DFT results

Q: What does HSE06+rVV10 on r2SCAN+rVV10 geometries give for a single Mo adatom on free-standing graphene with a divacancy whose reconstruction gives three five-membered and three seven-membered rings (remark: not checked against measurements; the saddle is unconfirmed)?
A: The ΔE‡ for passage through the sheet, relative to the landing site is 3.76 eV.

Q: What does RPBE on r2SCAN+rVV10 geometries give for one Ni atom on free-standing pristine monolayer 1H-MoS2, at 2% biaxial tension (remark: not checked against measurements)?
A: The ΔE‡ for passage through the sheet, relative to the landing site is 3.03 eV.

Q: What does RPBE on r2SCAN+rVV10 geometries give for single Mo atom on freestanding InSe monolayer with one Se vacancy in the top Se layer (remark: not checked against measurements; a trap on the path costs more to leave; from below, a trap on the path costs more to leave; the highest hop lies on one face, not in the crossing; leaving the opening costs more)?
A: The activation energy for passing through the sheet from above, starting from the landing site is 1.02 eV and the energy barrier for penetration through the sheet from below, measured from the landing site is 0.15 eV.

Task: estimate the rev-vdW-DF2 on r2SCAN+rVV10 geometries result for single W atom on suspended single-layer 1H-MoSe2 with one V_Se in the top face (remark: not checked against measurements; assumes that the spin changes freely).
Answer: activation energy for passing through the sheet from above, starting from the landing site 4.15 eV and energy barrier for penetration through the sheet from below, measured from the landing site 2.85 eV

Q: What does rev-vdW-DF2 on r2SCAN+rVV10 geometries give for one Mo atom on free-standing monolayer 1H-MoS2 with Nb in place of one Mo (remark: not checked against measurements; a trap on the path costs more to leave; assumes that the spin changes freely)?
A: The ΔE‡ for passage through the sheet, relative to the landing site is 2.37 eV.

Task: estimate the r2SCAN+rVV10 result for single In atom on freestanding pristine monolayer 1H-MoTe2 (remark: not checked against measurements).
Answer: ΔE‡ for passage through the sheet, relative to the landing site 2.99 eV

Q: What does rev-vdW-DF2 give for single Pt atom on suspended single-layer 1H-TaS2 with one V_S in the top face (remark: not checked against measurements; from below, a trap on the path costs more to leave)?
A: The activation energy for passing through the sheet from above, starting from the landing site is 2.92 eV and the energy barrier for penetration through the sheet from below, measured from the landing site is 1.20 eV.

Q: What does RPBE on rev-vdW-DF2 geometries give for single In atom on free-standing monolayer 1H-TaS2 with one S of the top layer substituted by O (remark: not checked against measurements)?
A: The activation energy for passing through the sheet from above, starting from the landing site is 4.91 eV and the energy barrier for penetration through the sheet from below, measured from the landing site is 4.94 eV.

Task: estimate the rev-vdW-DF2 on r2SCAN+rVV10 geometries result for one Ag atom on free-standing monolayer 1H-MoS2 with three empty S columns about one ring (remark: not checked against measurements; assumes that the spin changes freely).
Answer: ΔE‡ for passage through the sheet, relative to the landing site 2.45 eV

Q: What does rev-vdW-DF2 on r2SCAN+rVV10 geometries give for one Ir atom on free-standing monolayer h-BN with a 21.8° tilt boundary of pentagons and heptagons, with B-B bonds (remark: not checked against measurements)?
A: The activation energy for passing through the sheet from above, starting from the landing site is 2.65 eV and the energy barrier for penetration through the sheet from below, measured from the landing site is 2.65 eV.

Q: What does r2SCAN+rVV10 give for a lone Pt atom on a free-standing graphene membrane with a divacancy, 4 of its perimeter carbon atoms being replaced by N (remark: not checked against measurements; the atom falls into the opening, which then holds it; leaving the opening costs more)?
A: The ΔE‡ for passage through the sheet, relative to the landing site is 0.00 eV.

Q: What does rev-vdW-DF2 on r2SCAN+rVV10 geometries give for one H atom on free-standing monolayer h-BN with a four-atom hole (one N and its three neighbours) whose 6 rim atoms are replaced by O (remark: r2SCAN+rVV10 missed the one such barrier measured; partly strain, at r2SCAN+rVV10's lattice constant)?
A: The activation barrier for migration from the landing site through the 2D layer is 0.14 eV, the transition-state energy for permeation relative to the free atom is 0.07 eV, the energy relative to ½ H2 (at the transition state for passing through) is 2.49 eV and the energy relative to an adatom on the pristine sheet (at the transition state for passing through) is 0.14 eV.

Q: What does HSE06+rVV10 on r2SCAN+rVV10 geometries give for isolated Au atom on a suspended pristine 1T-PtSe2 monolayer (remark: not checked against measurements)?
A: The ΔE‡ for passage through the sheet, relative to the landing site is 2.46 eV.

Q: What does rev-vdW-DF2 on r2SCAN+rVV10 geometries give for one Se atom on free-standing monolayer h-BN with a divacancy (remark: r2SCAN+rVV10 missed the one such barrier measured; bonds of the sheet break open; only between two bound sites, not for getting free; leaving the opening costs more; partly strain, at r2SCAN+rVV10's lattice constant)?
A: The activation barrier for migration from the landing site through the 2D layer is 0.45 eV.

Task: estimate the rev-vdW-DF2 result for lone tungsten atom on a free-standing one-layer 1H-TaS2 membrane with one vacant S column (two S atoms missing) (remark: not checked against measurements).
Answer: ΔE‡ for passage through the sheet, relative to the landing site 2.31 eV

Task: estimate the RPBE on rev-vdW-DF2 geometries result for one W atom on free-standing pristine monolayer 1H-NbS2 (remark: not checked against measurements).
Answer: ΔE‡ for passage through the sheet, relative to the landing site 2.42 eV

Q: What does HSE06+rVV10 on r2SCAN+rVV10 geometries give for one yttrium atom on an unsupported 1T-phase SnS2 monolayer with one sulfur vacancy on the upper side (remark: not checked against measurements; a trap on the path costs more to leave; from below, a trap on the path costs more to leave)?
A: The activation energy for passing through the sheet from above, starting from the landing site is 0.73 eV and the energy barrier for penetration through the sheet from below, measured from the landing site is 1.67 eV.

Q: What does r2SCAN+rVV10 give for single Al atom on freestanding monolayer 1H-MoS2 with one Mo and three adjacent S atoms removed from the upper face (remark: not checked against measurements; the top is a crossing of two electronic states; leaving the opening costs more)?
A: The activation energy for passing through the sheet from above, starting from the landing site is 0.47 eV and the energy barrier for penetration through the sheet from below, measured from the landing site is 0.00 eV.

Task: estimate the RPBE on rev-vdW-DF2 geometries result for single Fe atom on freestanding pristine monolayer 1H-TaS2 (remark: not checked against measurements; assumes that the spin changes freely).
Answer: ΔE‡ for passage through the sheet, relative to the landing site 2.63 eV

Task: estimate the HSE06+rVV10 on r2SCAN+rVV10 geometries result for one cadmium atom on an unsupported 1T-phase PtSe2 monolayer with one selenium vacancy on the upper side (remark: not checked against measurements; assumes that the spin changes freely).
Answer: activation energy for passing through the sheet from above, starting from the landing site 2.15 eV and energy barrier for penetration through the sheet from below, measured from the landing site 0.79 eV

Task: estimate the HSE06+rVV10 on r2SCAN+rVV10 geometries result for one Ga atom on free-standing pristine monolayer 1T-HfSe2 (remark: not checked against measurements; may not be converged).
Answer: ΔE‡ for passage through the sheet, relative to the landing site 3.58 eV

Q: What does rev-vdW-DF2 on r2SCAN+rVV10 geometries give for one Pd atom on free-standing pristine monolayer 1H-MoS2, at 4% biaxial tension (remark: not checked against measurements; assumes that the spin changes freely)?
A: The ΔE‡ for passage through the sheet, relative to the landing site is 3.20 eV.

Q: What does HSE06+rVV10 on r2SCAN+rVV10 geometries give for free-standing defect-free h-BN monolayer with one Ag adatom, at 4% biaxial tensile strain (remark: not checked against measurements)?
A: The ΔE‡ for passage through the sheet, relative to the landing site is 7.81 eV.

Q: What does RPBE on r2SCAN+rVV10 geometries give for one Cu atom on free-standing pristine monolayer 1H-MoS2, at 2% biaxial tension (remark: not checked against measurements)?
A: The ΔE‡ for passage through the sheet, relative to the landing site is 3.52 eV.

Task: estimate the HSE06+rVV10 on r2SCAN+rVV10 geometries result for one Rh atom on free-standing monolayer h-BN with a single B vacancy whose 3 rim atoms are replaced by O (remark: not checked against measurements; a trap on the path costs more to leave).
Answer: ΔE‡ for passage through the sheet, relative to the landing site 1.65 eV

Q: What does r2SCAN+rVV10 give for single Co atom on freestanding monolayer h-BN with a divacancy (remark: not checked against measurements; leaving the opening costs more)?
A: The ΔE‡ for passage through the sheet, relative to the landing site is 0.16 eV.

Q: What does rev-vdW-DF2 on r2SCAN+rVV10 geometries give for Pt adatom on a free-standing 1H-MoS2 monolayer with two neighbouring V_S2 column vacancies, top and bottom S missing in each (remark: not checked against measurements; leaving the opening costs more)?
A: The ΔE‡ for passage through the sheet, relative to the landing site is 1.51 eV.

Q: What does HSE06+rVV10 on r2SCAN+rVV10 geometries give for one Mg atom on free-standing graphene with a four-atom hole (one C and its three neighbours) (remark: not checked against measurements; leaving the opening costs more)?
A: The ΔE‡ for passage through the sheet, relative to the landing site is 0.01 eV.

Task: estimate the rev-vdW-DF2 on r2SCAN+rVV10 geometries result for one Ir atom on free-standing pristine monolayer 1T-SnS2 (remark: not checked against measurements).
Answer: ΔE‡ for passage through the sheet, relative to the landing site 1.80 eV

Q: What does RPBE on r2SCAN+rVV10 geometries give for Mo adatom on a free-standing 1H-MoSe2 monolayer with two neighbouring V_Se2 column vacancies, top and bottom Se missing in each (remark: not checked against measurements; leaving the opening costs more)?
A: The ΔE‡ for passage through the sheet, relative to the landing site is 0.84 eV.

Task: estimate the r2SCAN+rVV10 result for single Mg atom on free-standing ML 1T-HfS2 with a top-bottom S vacancy pair at the shortest possible separation (remark: not checked against measurements).
Answer: ΔE‡ for passage through the sheet, relative to the landing site 2.08 eV

Task: estimate the RPBE on r2SCAN+rVV10 geometries result for single Zn atom on free-standing ML 1T-TiS2 with a top-bottom S vacancy pair at the shortest possible separation (remark: not checked against measurements; the empty opening is metastable).
Answer: ΔE‡ for passage through the sheet, relative to the landing site 1.02 eV